formula; space group; case; theory; remark; result
Sr₃SSe₂(11-20) surface; P-3m1, #164; slab thickness = 10.8 Å; DFT (PBEsol); -; electron affinity 2.32 eV
La2YSn; P4/mmm; neutral Y vacancy, 32-atom cell; r2SCAN+D3(BJ)-ATM; -; electronic density of states near the Fermi level (within about 0.4 eV) 1.159 states/eV per atom
Nb₂RhS₆; -; neutral Rh monovacancy (V(Rh)) in a sheet, 45 atoms/cell; r2SCAN meta-GGA; -; work function 6.18 eV
RhPt₂ZnO₆; Cmmm, #65; Cu-for-Pt substitution (Cu(Pt)), site fraction 1/6; DFT (PBEsol); -; "electronic density of states near the Fermi level (within about 0.4 eV) 0.374 states/eV per atom; spin polarisation near the Fermi level -8.06 %"
BaCa₃Pd; I4mm, #107; -; DFT (PBEsol); -; incompressibility 19 GPa
CaMg₅InGa; C2/c, #15; -; HSE06 hybrid DFT; -; E_f -0.18 eV per atom
La₂Ag₃Cu; Pmm2, #25; -; HSE06 hybrid DFT; -; calculated band-gap energy 0.00 eV
CaVF5; C2/c; O substituting for F (site 3 of 3), 1 in 20; r2SCAN meta-GGA; -; "total magnetization of the cell 7 μ_B; largest atomic spin magnetic moment 1.620 μ_B"
Nb₂WCN₂(11-20) surface; P-6m2, #187; slab thickness = 8.8 Å; DFT (PBEsol); -; work function 4.30 eV
Rb2As3; Fmmm; neutral O interstitial, 30-atom cell, Rb-rich; AM05; doubtful: it includes the strain energy of another functional's geometry; E_form -1.85 eV
Ga₂Al₃; R-3m, #166; Zn-for-Al substitution (Zn(Al)) (next to 6 Al and 6 Ga), site fraction 1/21; r2SCAN meta-GGA; doubtful; electronic density of states near the Fermi level (within about 0.4 eV) 0.330 states/eV per atom
KAuO₂(100) surface; Cmcm, #63; slab thickness = 8.7 Å; HSE06 hybrid DFT; -; electron affinity 1.81 eV
Sb2Se2Te; R-3m; Lu substituting for Sb, 1 in 14; r2SCAN meta-GGA; doubtful: it includes the strain energy of another functional's geometry; substitution energy -4.06 eV
Cd₃SeTe₂; Cm, #8; As-for-Te substitution (As(Te)) (site 3 of 4), site fraction 1/12; r2SCAN-L; doubtful: it includes the strain energy of another functional's geometry; substitution energy 1.58 eV
As₂Se₃; C2/m, #12; Cu-for-As substitution (Cu(As)) (6-fold site), site fraction 1/12; SevenNet-l3i5 (machine-learned potential); doubtful: it includes the strain energy of another functional's geometry; substitution energy 0.40 eV
SnGe2; Imma; (110) surface, 11.9 Å film, hydrogen-capped; optB88-vdW; -; ionization energy 4.78 eV
In₄Nb₂VPO₁₆; Imm2, #44; -; PET-MAD-S 1.6+D3(BJ) (machine-learned potential); -; "G_VRH 40.06 GPa; VRH-averaged elastic modulus E 102.9 GPa; highest zone-center phonon frequency of the computed cell 1072 cm^-1; mixing energy relative to In₂NbVO₈ and In₂NbPO₈ in the Amm2 structure 2.993 meV/atom; isotropic Poisson ratio (VRH) 0.285; polycrystalline longitudinal sound velocity 5.153 km s⁻¹"
Ni₃Sn; P6₃/mmc, #194; Fe-for-Sn substitution (Fe(Sn)), site fraction 1/6; HSE06 hybrid DFT; -; "electronic density of states near the Fermi level (within about 0.4 eV) 0.318 states/eV per atom; spin polarisation near the Fermi level -18.25 %; total magnetization of the cell 11.7 μ_B; largest atomic spin magnetic moment 3.599 μ_B"
IrPTe(001) surface; P2₁3, #198; slab thickness = 15.1 Å; HSE06 hybrid DFT; -; surface energy per unit area 1.29 J m-2
HfZrIr₄Zn₂; P4/mmm, #123; Ti-for-Zr substitution (Ti(Zr)), site fraction 1/4; r2SCAN+SOC; doubtful; electronic density of states near the Fermi level (within about 0.4 eV) 0.178 states/eV per atom
LaPtBN; P4/nmm, #129; -; HSE06 hybrid DFT; doubtful: it includes the strain energy of another functional's geometry; E_f -1.21 eV per atom
Yb₉Si₁₃Ge₂; Cm, #8; pair in the middle configuration; r2SCAN-L; doubtful: it includes the strain energy of another functional's geometry; energy of the pair relative to the two isolated defects 0.065 eV
Cs₂CuMnI₆; I4/mmm, #139; -; DFT (PBEsol); doubtful: the gap is so narrow that the bands may be inverted; average electron effective mass 0.25 m_0
LaYRh4Si4; P4/mmm; neutral Rh-on-La antisite, 40-atom cell, from the pure elements; r2SCAN meta-GGA; -; E_form 2.93 eV
CdHg2Zn3S6; P3m1; In substituting for Zn (site 1 of 3), 1 in 12; HSE06 hybrid DFT; -; "calculated largest E_g near the Fermi energy 1.145 eV; calculated HOMO-LUMO energy gap ΔE_HL 0.000 eV"
SnSi₂Ge₃; Pmm2, #25; neutral Si monovacancy (V(Si)) (next to 2 Si and 2 Sn), 24 atoms/cell; DFT (PBEsol); -; calculated HOMO-LUMO energy gap ΔE_HL 0.000 eV
MgZrGa₆; P4/mmm, #123; -; r2SCAN+SOC; -; electronic density of states near the Fermi level (within about 0.4 eV) 0.335 states/eV per atom
HfSn₄S₉Se; -; neutral S monovacancy (V(S)) (site 9 of 9) in a sheet, 30 atoms/cell; N12-SX; -; "calculated largest E_g near the Fermi energy 1.032 eV; calculated HOMO-LUMO energy gap ΔE_HL 1.032 eV"
HfCoAs(010) surface; Pnma, #62; slab thickness = 9.4 Å; PET-OMat-S (machine-learned potential); -; surface energy per unit area 1.71 J m-2
MgGa₁₂; Im-3, #204; -; HSE06 hybrid DFT; -; electronic density of states near the Fermi level (within about 0.4 eV) 0.349 states/eV per atom
Pt2PdTe6; P-31m; (11-20) surface, 10.5 Å film; r2SCAN+SOC; -; electronic density of states near the Fermi level (within about 0.2 eV) 0.435 states/eV per atom
PtCu₄; -; (001) surface slab, with a thickness of about 7 Å; DFT (PBEsol); -; "a-axis length 5.748 angstrom; nearest-neighbor distance averaged over all atoms 2.512 angstrom; vertical height h between the lowest and highest atoms 5.508 angstrom"